Computed values

1. CdZn4Te4S in Imm2, Li on Cd's site: r²SCAN+rVV10 with HSE06 band edges ε(0/−) − E_v 0.05 eV, E_c − ε(0/−) 1.97 eV
2. 4H-SiC, defect pair of oxygen at the carbon position and magnesium at the silicon position (O_C–Mg_Si): r²SCAN (remark: at or just beyond a band edge in HSE06) ε(2+/+) − E_v -0.35 eV
3. PdSe in P42/mbc, bromine at the selenium position (Br_Se), on the 16i (0.11, 0.82, 0.22) site: HSE06 (remark: further charges may be stable) ε(+/0) − E_v 0.91 eV, E_c − ε(+/0) 0.01 eV
4. BeSiP2 in I-42d, O on P's site: r²SCAN with HSE06 band edges ε(+/0) − E_v 1.43 eV, E_c − ε(+/0) 0.44 eV, ε(0/−) − E_v 1.55 eV, E_c − ε(0/−) 0.32 eV
5. chalcopyrite AgAlS2, aluminum interstitial (Al_i): r²SCAN with HSE06 band edges ε(3+/2+) − E_v 1.24 eV, E_c − ε(3+/2+) 1.92 eV, ε(2+/+) − E_v 1.55 eV, E_c − ε(2+/+) 1.60 eV, ε(+/0) − E_v 2.51 eV, E_c − ε(+/0) 0.64 eV
6. CaAgP in P-62m, phosphorus interstitial (P_i): HSE06 (remark: further charges may be stable) ε(0/−) − E_v 0.02 eV, E_c − ε(0/−) 0.13 eV
7. Li3NbO4 in P2/c, lithium antisite on the niobium site (Li_Nb): HSE06 (remark: further charges may be stable) ε(2−/4−) − E_v 2.98 eV, E_c − ε(2−/4−) 2.50 eV
8. AgTaO3 in R-3c, tungsten at the tantalum position (W_Ta): HSE06 ε(+/0) − E_v 2.85 eV, E_c − ε(+/0) 0.52 eV, ε(0/−) − E_v 3.06 eV, E_c − ε(0/−) 0.31 eV, ε(−/2−) − E_v 3.20 eV, E_c − ε(−/2−) 0.18 eV
9. GeSiS3 in P21/c, aluminum at the silicon position (Al_Si): r²SCAN+rVV10 with HSE06 band edges (remark: further charges may be stable) ε(0/−) − E_v 0.64 eV, E_c − ε(0/−) 2.26 eV
10. RbH2PO2 in Pnma, chlorine at the oxygen position (Cl_O): HSE06 (remark: further charges may be stable) ε(+/−) − E_v 3.70 eV, E_c − ε(+/−) 3.08 eV
11. h-BN in P63/mmc, nitrogen–boron divacancy (V_N–V_B): HSE06 ε(0/−) − E_v 2.05 eV, E_c − ε(0/−) 3.50 eV
12. β-Ga2O3 in C2/m, defect pair of tin at the gallium position and iron at the gallium position (Sn_Ga–Fe_Ga): r²SCAN ε(+/0) − E_v 2.79 eV
13. cubic In2O3, defect pair of molybdenum at the indium position and aluminum at the indium position (Mo_In–Al_In): PBE0 ε(3+/2+) − E_v 2.05 eV, ε(2+/+) − E_v 2.80 eV
14. ordered Mg0.5Hg0.5S in P3m1, magnesium vacancy (V_Mg): r²SCAN with HSE06 band edges (remark: further charges may be stable) ε(2+/−) − E_v 0.76 eV, E_c − ε(2+/−) 0.96 eV, ε(−/2−) − E_v 0.81 eV, E_c − ε(−/2−) 0.92 eV
15. Ca2BiVO6 in Cmc21, oxygen vacancy (Vac_O), Wyckoff position 8b at (0.15, 0.5, 0.75): DD-RSH-CAM (remark: further charges may be stable) ε(2+/0) − E_v 2.93 eV, E_c − ε(2+/0) 2.54 eV
16. antifluorite Mg2C, silicon at the carbon position (Si_C): DD-RSH-CAM ε(+/0) − E_v 0.08 eV, E_c − ε(+/0) 1.47 eV